PET-OMAD-S (machine-learned potential) predicts that a neutral Zn-on-Mg antisite in MgCd2ZnSe4 [Pm] (32-atom cell, from the pure elements) has a ΔE_f of 1.2 eV.
r²SCAN predicts that a (100)-oriented surface of Ti2RuB2 [P4/mbm] (11.6 Å thick layer) has a work function Φ of 3.8 eV.
r²SCAN gives a (010)-oriented surface of NbV2W3Mo6 [Cmmm] (4.7 Å thick layer) a density of states within about 0.2 eV of the Fermi energy of 1.387 states/eV per atom.
HSE06+D3 predicts that ScBiSb2Se6 [Cm] has a computed min. direct gap of 1.339 eV and a hole effective mass (harmonic mean over directions) of 0.507 mₑ.
r²SCAN gives the (100) surface of WCo2Ni [I-4m2] (3.5 Å film) a work function Φ of 4.6 eV.
vdW-DF-cx predicts that a slab cut parallel to the (001) plane of LaRuIn4 (ca. 15 Å thick, in the ordered crystal's own setting, outermost In sites occupied by Sn) has a density of states within about 0.2 eV of the Fermi energy of 0.440 states/eV per atom.
rev-vdW-DF2 gives Te-site P (PTe) (site 2 of 3) in Sb4Te3 [C2/m] (sublattice concentration 1/18) a computed occupied-unoccupied gap of 0.000 eV.
r²SCAN predicts that a neutral vacant Zn site (VZn) in Tl2ZnSiTe4 [I-42m] (32-atom supercell, referenced to the pure elements) has a ΔE_f of 2.5 eV.